Calculated properties

r²SCAN+rVV10 gives Ba-doped monoclinic ZrO2 (P21/c) with Ba on 3.12% of cation sites and charge-compensating vacancies on 1.56% of O sites (clamped to the polar phase's (111) plane at +2% biaxial strain, in its own lowest orientation, one quasi-random Zr31BaO63 cell) an effective coordination number (ECN) of Ba of 6.3, a mean bond length of barium atoms of 2.585 angstrom, an effective coordination number (ECN) of Zr of 6.6, a mean bond length of zirconium atoms of 2.138 angstrom, an effective coordination number (ECN) of O of 3.3 and a mean bond length of oxygen atoms of 2.136 angstrom.

r²SCAN+rVV10 gives polar orthorhombic (Pca21) HfO2 with Ba on 3.12% of the cation sites and compensating vacancies on 1.56% of the O sites ((111) film at -1% biaxial strain, one quasi-random Hf31BaO63 cell) an effective coordination number (ECN) of Ba of 6.9, a mean bond length of barium atoms of 2.581 angstrom, an effective coordination number (ECN) of Hf of 6.7, a mean bond length of hafnium atoms of 2.122 angstrom, an effective coordination number (ECN) of O of 3.3 and a mean bond length of oxygen atoms of 2.122 angstrom.

r²SCAN+rVV10 gives Ba-doped monoclinic Hf0.5Zr0.5O2 (P21/c) with Ba on 3.12% of cation sites and charge-compensating vacancies on 1.56% of O sites (clamped to the polar phase's (001) plane at +1% biaxial strain, in its own lowest orientation, one quasi-random Zr16Hf15BaO63 cell) an effective coordination number (ECN) of Ba of 5.9, a mean bond length of barium atoms of 2.561 angstrom, an effective coordination number (ECN) of Hf of 6.7, a mean bond length of hafnium atoms of 2.132 angstrom, an effective coordination number (ECN) of Zr of 6.6 and a mean bond length of zirconium atoms of 2.147 angstrom.